Simulation summary

amorphous InGaZnO4 (cooled at 3 K/ps), O atom (bonded to 2 Ga and 1 Zn; 2.48 Å from the defect) at an O vacancy (charge 0; the missing O was bonded to 1 In, 1 Ga and 2 Zn; nearest metals In at 1.5 Å, Ga at 1.8 Å, Zn at 2.2 Å, Zn at 2.7 Å and Ga at 3.5 Å) by LAK on r2SCAN geometries (remark: such values missed their lab check; a learned potential made the glass; includes a lasting rearrangement of the glass) -> oxygen-17 quadrupolar coupling C_Q -3.69 MHz